First-principles data

We ran DFT (PBEsol) on the band of the Si-O stretch of OH bonded to Si (mixed with the bend of OH bonded to Si; motion of the slab's own bonds; the lower in wavenumber of 2 such; 2 modes per cell) at the reacting site after the step Hf-O-H* + HfCl4 → Hf-O-HfCl3* + HCl (earlier: HfCl4 binds at O-H and loses Cl as HCl, then H2O replaces the grafted group's Cl with OH, releasing HCl (three times)) on α-cristobalite SiO2(101) with 4.9 single silanols per nm² (1.6 nm² cell) (remark: not checked against measurements; the product may have lower forms; rough, from few k-points) and found that its infrared intensity (per cell, summed over both in-plane directions) is 250 km/mol.
We ran HSE06 hybrid DFT on Al on Hf's site next to La on Hf's site in monoclinic HfO2 (P21/c) (charge -1, spin 1/2, about C1 symmetry, nucleus: La with 8 O at 2.23 to 3.26 Å, part of the defect, 2.47 Å from the atom with the most spin) (remark: this charge is never the stable one; the isotropic part lacks core polarization) and found that its principal ¹³⁹La hyperfine value (smallest in size) is 65.3 MHz, its principal ¹³⁹La hyperfine value (middle in size) is 65.8 MHz and its principal ¹³⁹La hyperfine value (largest in size) is 127 MHz.